DFT results

[r2SCAN+rVV10] MnZrSe3 (P4/nmm) (remark: the magnetic order is undecided): net magnetization = 0.05 μ_B/atom
[r2SCAN meta-GGA] rhombohedral Fe2Al5Ge3 (R-3m): net magnetization = 0.00 μ_B/atom
[r2SCAN meta-GGA] Hf5TiC5 (C2/m): net magnetization = 0.00 μ_B/atom
[r2SCAN meta-GGA] orthorhombic Y2SnBi (Cmcm): net magnetization = 0.00 μ_B/atom
[r2SCAN meta-GGA] tetragonal Ti2Mn2H (P4/mmm): net magnetization = 0.00 μ_B/atom
[r2SCAN+rVV10] CuAu5Se3 (P21/m): net magnetization = 0.00 μ_B/atom
[r2SCAN meta-GGA] Mn6AlSb (P4/mmm): net magnetization = 0.00 μ_B/atom
[r2SCAN+rVV10] orthorhombic ScZrF7 (Cmcm): net magnetization = 0.00 μ_B/atom
[r2SCAN+rVV10] monoclinic Cu3AlAs2 (C2/m): net magnetization = 0.00 μ_B/atom
[r2SCAN+U] trigonal ZnNiFeInO5 (P3m1): net magnetization = 0.00 μ_B/atom
[r2SCAN+U] orthorhombic LiNiOF (Pmc21): net magnetization = 0.00 μ_B/atom
[r2SCAN+U+rVV10] CaCu6MnTc8O24 (R3) (remark: the magnetic order is undecided): net magnetization = 0.03 μ_B/atom
[r2SCAN meta-GGA] Ge3WN4 (P63/mmc): net magnetization = 0.00 μ_B/atom
[r2SCAN+rVV10] NaAlVO4F (C2/c): net magnetization = 0.00 μ_B/atom
[r2SCAN+rVV10] CoAl2Se4 (Pna21): net magnetization = 0.00 μ_B/atom
[r2SCAN+rVV10] tetragonal Mg2HfAs (P4/nmm): net magnetization = 0.00 μ_B/atom
[r2SCAN+U] orthorhombic NiSi2O5 (Pbcm): net magnetization = 0.00 μ_B/atom
[r2SCAN meta-GGA] tetragonal U4Co4ZnAl (P4/m) (remark: the magnetic order is undecided): net magnetization = 0.66 μ_B/atom
[r2SCAN meta-GGA] beta-BBO (barium metaborate): net magnetization = 0.00 μ_B/atom
[r2SCAN meta-GGA] orthorhombic ThRe3O3 (Cmme): net magnetization = 0.00 μ_B/atom
[r2SCAN meta-GGA] orthorhombic Sr3Cd2Pb2 (Immm): net magnetization = 0.00 μ_B/atom
[r2SCAN+U] CuFe2O4 (Pnma): net magnetization = 0.00 μ_B/atom [experimental value: CuFe2O4 (inverse spinel, Fd-3m): saturation moment per atom = 0.186 μB]
[r2SCAN meta-GGA] cubic Mn3Ge7 (Im-3m): net magnetization = 0.00 μ_B/atom
[r2SCAN+rVV10] monoclinic ScIn5S4 (C2/m): net magnetization = 0.00 μ_B/atom